Simulation summary

Task: estimate the r2SCAN result for perovskite potassium metatantalate (-3.6% (001) biaxial strain, out-of-plane dimension fixed).
Answer: mean electron effective mass 0.39 electron masses
In experiments on KTaO3 (Pm-3m), the electron mass is 0.5 m_e (density-of-states, degenerate n-type, Schottky barrier tunnelling).

Task: estimate the PBE result for cubic KMgH3 (potassium magnesium hydride) (space group Pm-3m, no. 221) (ε_[111] = -0.75%, uniaxial).
Answer: mean electron effective mass 0.36 electron masses

Q: What does PW91 give for rock-salt CsCl (space group Fm-3m)?
A: The mean electron effective mass is 0.41 electron masses.

Q: What does rSCAN give for rock-salt barium monotelluride (space group Fm-3m, no. 225) (+1.5% strain along [110], no Poisson relaxation) (remark: doubtful)?
A: The mean electron effective mass is 0.38 electron masses.

Task: estimate the PBE result for cubic gallium monophosphide (+0.5% (001) biaxial strain).
Answer: mean electron effective mass 0.34 electron masses
As measured, unstrained GaP (zincblende, F-43m) has an electron mass of 0.35 m_e.

Task: estimate the PBE+D3 result for cubic boron monophosphide (at p = 5 GPa).
Answer: mean electron effective mass 0.32 electron masses
Experiment gives BP (zincblende, F-43m) at ambient pressure an electron mass of 0.67 m_e (300 K).

Task: estimate the revPBE result for ScInN2 (space group R-3m) (remark: doubtful).
Answer: mean electron effective mass 0.22 electron masses

Q: What does PBEsol give for orthorhombic ordered Si0.75Ge0.25O2 (space group Immm, no. 71)?
A: The mean electron effective mass is 0.42 electron masses.

Task: estimate the PBEsol result for trigonal ordered Na0.5Li2.5Sb (space group P3m1, no. 156).
Answer: mean electron effective mass 0.31 electron masses

Task: estimate the PBEsol result for trigonal ordered Ge0.25Si0.75 (space group P3m1, no. 156) (ε_[0001] = -1.5%, uniaxial) (remark: doubtful: the gap is so narrow that the bands may be inverted).
Answer: mean electron effective mass 0.27 electron masses

Q: What does LDA give for BaO (space group Fm-3m) (on the lattice of SrO)?
A: The mean electron effective mass is 0.45 electron masses.
As measured, unstrained BaO (phase not stated) has an electron mass of 0.86 m_e (500 to 700 K, polaron, Hall mobility).

Q: What does r²SCAN+rVV10 give for SrWSe4 (space group I41/a)?
A: The mean electron effective mass is 0.83 electron masses.

Q: What does PBEsol give for rhombohedral ordered Ge0.5Si0.5C (space group R3m, no. 160) (+2.4% (0001) biaxial strain)?
A: The mean electron effective mass is 0.33 electron masses.

Q: What does WC give for tetragonal As2Sr2Zn (space group I4/mmm, no. 139)?
A: The mean electron effective mass is 0.17 electron masses.

Q: What does LDA give for tetragonal barium molybdate(VI) (at p = 3 GPa) (remark: doubtful)?
A: The mean electron effective mass is 1.59 electron masses.

Q: What does GLLB-SC give for tetragonal ordered Sn0.5Si0.5O2 (space group I-4, no. 82) (ε_[001] = -1.2%, uniaxial)?
A: The mean electron effective mass is 0.68 electron masses.